Computed values

HSE03 gives the (11-20) surface of LiScS2 (P-6m2) (17.4 Å film) an ionization potential (IP) of 5.46 eV.